Computed values

## TaAlB4 (Pmmm)
revPBE results
density of electronic states g(E) within roughly 0.2 eV on either side of the Fermi level: 0.203 states/eV per atom

## tetragonal As4Mg2SiSn (I-4), -1% biaxial strain in the (110) plane
HSE06 results
theoretical minimum direct band gap: 1.896 eV

## rhombohedral C5Ta4V (R-3m)
r²SCAN results
density of electronic states g(E) within roughly 0.2 eV on either side of the Fermi level: 0.380 states/eV per atom

## GeBiInTe4, sheet
PBE results
remark: doubtful
electron affinity: 4.49 eV

## monoclinic Mo3NbS8 (Pm)
optB88-vdW results
remark: doubtful: it includes the strain energy of another functional's geometry
enthalpy of formation: -0.99 eV per atom

## KNa3Ga6 (I4mm), +1.5% biaxial strain in the (001) plane
LDA results
εzz (z normal to the (001) plane): -0.536 %

## monoclinic GaIn3Se4 (Cm), +3.6% uniaxial strain along [010]
r²SCAN+D3(BJ)-ATM results
strain energy per atom: 6.964 meV atom⁻¹
uniaxial tensile stress (negative in compression): 2.117 GPa

## orthorhombic CaH8Mg3 (Immm), at 6 GPa
PBE+D3(BJ) results
theoretical minimum direct band gap: 3.219 eV

## monoclinic BiHf2LiO6 (C2/m), +1.6% biaxial strain in the (001) plane, other dimensions held
PBE results
mean distance to the closest neighbouring atom: 2.041 Å
shortest bond length from Hf to its first coordination sphere: 1.888 Å
longest center-to-vertex distance in the Hf coordination polyhedron: 2.110 Å

## tetragonal Ge3Si (P-4m2)
PBE results
lowest Γ-point phonon frequency excluding acoustic modes (imaginary reported as negative): 84.67 cm^-1

## NbSe2Br2 (C2/m)
PBE+D3(BJ) results
remark: doubtful
ε∞ (isotropic average): 7.397
directionally averaged long-wavelength refractive index: 2.720

## MgZnO2 (Cm), -3% uniaxial strain along [100]
PBEsol results
longest center-to-vertex distance in the O coordination polyhedron: 1.995 Å
mean strain normal to the load axis: 0.974 %

## In4Ga2N3As3 (Cm)
LDA results
density of electronic states g(E) within roughly 0.4 eV on either side of the Fermi level: 0.127 states/eV per atom

## ZrSiC2 (P63mc)
HSE06@PBE results
theoretical minimum direct band gap: 1.367 eV

## ZnPb (R-3m)
PBE results
density of electronic states g(E) within roughly 0.2 eV on either side of the Fermi level: 0.440 states/eV per atom
mean carrier speed at the Fermi energy: 12.68 10⁵ m/s

## SnGeSi4N8 (Pm)
PBEsol results
cell parameter a: 7.755 Å
unit-cell parameter b: 3.018 Å
c-axis length: 7.905 Å
theoretical density: 4.243 g/cm3
mean distance to the closest neighbouring atom: 1.762 Å
lattice parameter β (conventional cell): 118.4 deg